DFT results

Formula; Symmetry; Case; Functional; Remark; E_surf [J/m²]
NbMo₃; Fm3̄m; (110) face, 4.5 Å film; r2SCAN meta-GGA; -; 2.8
ordered Cd₀.₈Hg₀.₂Se; I4̄m2; (100) face, 6.5 Å film; HSE06 hybrid DFT; -; 0.3
YPtAg2; I4/mmm; (100) surface, 6.0 Å film; r2SCAN meta-GGA; -; 1.5
CoSi; Pnma; (100) surface, 10.6 Å film; r2SCAN+rVV10; -; 3.1
LaIr₂B₂C; I4/mmm; (100) face, 5.8 Å film; rev-vdW-DF2; doubtful: it includes the strain energy of another functional's geometry; 2.3
ordered In₀.₅Al₀.₅P₀.₂₅As₀.₇₅; P3m1; (112̄0) face, 6.2 Å film; HSE06 hybrid DFT; -; 0.6
Ga₂GeSe; I4̄2d; (110) face, 10.1 Å film; DFT (PBEsol); -; 0.6
ScV₂Ga₄; I4/mmm; (101) face, 16.0 Å film; r2SCAN meta-GGA; -; 1.7
Hf₃Rh₂NiGa₃; P6̄2m; (101̄0) face, 6.1 Å film; r2SCAN meta-GGA; -; 2.2
lead disulfide; Pnnm; (100) face, 10.8 Å film; HSE06 hybrid DFT; -; 0.3
NbMo; P4/nmm; (100) surface, 4.5 Å film; WC; doubtful: it includes the strain energy of another functional's geometry; 2.7
Ag₂CrGaF₈; Cmmm; (010) face, 3.8 Å film; r2SCAN+rVV10; doubtful: it includes the strain energy of another functional's geometry; 0.2
Y2Pd2Au; P4/mbm; (100) surface, 3.7 Å film; r2SCAN meta-GGA; -; 1.4
RbIn₄I₅; I4/m; (100) face, 10.9 Å film; DFT-LDA; -; 0.2
CdAs2; Pna21; (010) surface, 8.5 Å film; mBEEF; doubtful: it includes the strain energy of another functional's geometry; 0.7
copper aluminum selenide; P4₂/m; (101) face, 12.5 Å film; HSE12; doubtful: it includes the strain energy of another functional's geometry; 0.4
Ni2HfGe2; P4/nmm; (100) surface, 7.5 Å film; r2SCAN+rVV10; -; 1.9
HfTi₂Se; Cmcm; (110) face, 9.9 Å film; r2SCAN+SOC; doubtful: it includes the strain energy of another functional's geometry; 2.0
ordered Mg₀.₅Hg₀.₂₅Zn₀.₂₅Te; P3m1; (112̄0) face, 4.5 Å film; r2SCAN meta-GGA; -; 0.2
Nb₂RuCo₃; P6₃/mmc; (101̄0) face, 4.1 Å film; HSE06 hybrid DFT; doubtful: it includes the strain energy of another functional's geometry; 2.3
In2AlAs3; C2; (100) surface, 6.3 Å film; HSE12; doubtful: it includes the strain energy of another functional's geometry; 0.7
Ti₂ZnAl₃; Cmmm; (100) face, 7.7 Å film; r2SCAN meta-GGA; -; 1.9
Sc₃CuAl₂; P4/mmm; (101) face, 15.3 Å film; r2SCAN meta-GGA; -; 1.6
FeCoNi4; Pmm2; (110) surface, 4.0 Å film; r2SCAN meta-GGA; -; 2.2